NbSSe [P3m1, #156], substitutional indium impurity at the niobium site (site 1 of 4), dopant: In, 25% by DFT (PBEsol) (remark: doubtful: the average over energy may be far from the value at the Fermi level itself, and can even change the other way) -> N(E) within ~0.4 eV of E<sub>F</sub> 0.667 states/eV per atom
Fe2Pt2NiPd [P1] by DFT (r2SCAN) -> N(E) within ~0.4 eV of E<sub>F</sub> 0.733 states/eV per atom, spin polarization P close to the Fermi level -57.30 %, highest spin moment of any atom 3.326 μB